{"compound": "rubidium palladium mercury chloride Rb2PdHg2Cl8", "space_group": "C2/m, no. 12", "method": "PBEsol+DMFT", "max. long-lived d moment (PM state) [Bohr magnetons]": 0.011, "largest instantaneous d-shell magnetic moment [Bohr magnetons]": 0.807}
{"compound": "intermetallic Co3Fe5", "space_group": "Pmm2, no. 25", "method": "HSE", "mean atomic volume [Å3/atom]": 12.4}
{"compound": "Sn5C2Si3", "space_group": "Imm2", "method": "vdW-DF2", "calculated E_g [eV]": 0.00}
{"compound": "GaI2 (gallium(II) iodide)", "space_group": "Cm, no. 8", "method": "DFT-LDA", "electron effective mass [mₑ]": 1.09}
{"compound": "gadolinium nickel antimonide GdNiSb2", "space_group": "P4/nmm, no. 129", "method": "GGA-PBEsol", "total magnetic moment per atom [μB/atom]": 1.75}
{"compound": "intermetallic NiPd3InBi", "space_group": "P3m1, no. 156", "method": "vdW-DF2", "density of states within about 0.2 eV of the Fermi energy [states/eV per atom]": 0.557}
{"compound": "GaAlBAs3", "space_group": "Cm, no. 8", "method": "r²SCAN", "polycrystalline longitudinal elastic wave velocity v_l [km s⁻¹]": 6.004, "transverse acoustic velocity v_T in polycrystalline form [km s⁻¹]": 3.590, "elastic-constant Debye temperature T_D [K]": 439.2}
{"compound": "TeO2 (tellurium dioxide)", "space_group": "C2/c, no. 15", "system": "+1.5% shear, axes [100] and [010]", "method": "DFT-LDA", "calculated E_g [eV]": 2.41, "experiment": "unstrained TeO2 (α, P41212): optical gap = 3.75 eV"}
{"compound": "intermetallic ZrRh2Cu", "space_group": "I4/mmm, no. 139", "method": "SevenNet-0 (machine-learned potential)", "bulk elastic modulus [GPa]": 200}
{"compound": "Ag4TiGeSe2Te4", "space_group": "Cm, no. 8", "method": "PET-MAD-S 1.6 (machine-learned potential)", "softest optical mode frequency at q = 0 (negative if unstable) [cm-1]": 21.59}
{"compound": "Sn5SiGe6", "space_group": "P3m1, no. 156", "system": "biaxially strained by -3% in the (0001) plane", "method": "GFN1-xTB (tight binding)", "ΔE vs. the undeformed cell [meV/atom]": 17.60, "direction-averaged in-plane stress σ_ip (positive for tension) [GPa]": -3.240}
{"compound": "intermetallic CsCaBi", "space_group": "P4/nmm, no. 129", "system": "at 3 gigapascals", "method": "SG4", "bulk elastic modulus [GPa]": 29}